DFT results

r2SCAN+rVV10 run on monoclinic Ba5Ge2N6 in C2/m, #12 finished: volume = 20.3 Å³ per atom